First-principles data

When Er (space group P63/mmc) is calculated with WC (remark: not the ground state), the total magnetic moment per atom is 2.48 μB/atom. In the lab, Er (P63/mmc) shows a saturation moment per atom of 9 μB.

We ran DFT (LDA) on Ga3AsSb2 (space group P3m1) and found that its mean atomic volume is 26.3 A^3/atom.

When MoCo2 (space group #227) (at the lattice parameters of NbCo2) is calculated with DFT (PBEsol), the average DOS within approximately ±0.2 eV of the Fermi level is 1.624 states/eV per atom, the spin polarization P close to the Fermi level is -31.37 % and the maximum spin magnetic moment on a single atom is 0.778 Bohr magnetons.

We ran hybrid DFT (HSE06) on an atomically thin sheet of Bi2ScSbSe2Te4 (under an in-plane biaxial strain of +1.5%) and found that its calculated E_gap is 1.27 eV.